compound & symmetry & system & theory & remark & result \\
\hline
orthorhombic Ag2CuSn & Pmn2_1 & (100) in-plane biaxial strain of +0.8% & LDA & - & density of states within about 0.2 eV of the Fermi level 0.272 states/eV per atom \\
rhombohedral PdFe & R-3m & - & MACE-MPA-0 (machine-learned potential) & - & volume 14.1 Å³ per atom \\
tetragonal MgScSe2I & I-4m2 & - & PBEsol & - & lattice constant a 4.262 Å; lattice constant c 15.91 Å; density 4.068 g/cm³; mean distance to the nearest neighbour 2.649 Å \\
cubic Ca2OsGaO6 & Fm-3m & - & MACE-MPA-0 (machine-learned potential) & not the ground state & longitudinal speed of sound in a polycrystal 6.371 km/s; transverse speed of sound in a polycrystal 3.183 km/s; elastic Debye temperature 465.0 K \\
orthorhombic TiReB & Fmmm & - & PBE & - & formation energy -0.60 eV per atom \\
tetragonal PbTiO3 (lead(II) titanate) & P4mm & - & LDA & - & lowest optical phonon at the zone centre (negative if imaginary) 73.54 cm⁻¹ \\
tetragonal SrNb2O6 (strontium metaniobate) & P4/mmm & (001) in-plane biaxial strain of +2.25% & PBEsol & doubtful & mean electron effective mass 0.40 electron masses \\
orthorhombic ordered Ta0.5Nb0.5O2 & Pmmm & -0.5% strain applied along the [010] axis & PET-OMat-S (machine-learned potential) & - & volume 12.1 Å³ per atom \\